First-principles data

TPSS predicts that TiNi austenite (pressure: 8 GPa) has a calculated band gap of 0.00 eV. When TiNi (austenite, Pm-3m) at ambient pressure is measured, the band gap is 0 eV (metallic, no gap).
DFT-HSE06 gives monoclinic V3Mg2O8 (space group C2/m, No. 12) a calculated band gap of 1.90 eV.
DFT-PBEsol gives cubic GaSn3 (space group Pm-3m, No. 221) a calculated band gap of 0.00 eV.
vdW-DF gives tetragonal RuCoCaGe2 (space group I-4m2, No. 119) (+2.4% uniaxial strain parallel to [001]) a calculated band gap of 0.00 eV.
PBEsol+DMFT predicts that MnFe2Sn (space group P4/mmm) has a calculated band gap of 0.00 eV.
DFT (LDA) gives cubic Mo15Ti (space group Pm-3m, No. 221) a calculated band gap of 0.00 eV.
B3LYP predicts that rhombohedral MnLa2MgO6 (space group R-3, No. 148) has a calculated band gap of 4.43 eV.
DFT-HSE06 predicts that H-type La2Si2O7 (space group P-1) has a calculated band gap of 6.87 eV.
B1WC gives PbHfS3 (space group R3c) (-2.4% biaxial strain in the (0001) plane) a calculated band gap of 1.79 eV.
DFT-HSE06 gives Cs4MgCdGe2 (space group C2/m) a calculated band gap of 0.69 eV.
DFT-HSE06 predicts that monoclinic Ge10SSeTe8 (space group C2/m, No. 12) has a calculated band gap of 0.23 eV.
SG4 gives hexagonal Sn3NiCo2La3 (space group P-62m, No. 189) a calculated band gap of 0.00 eV.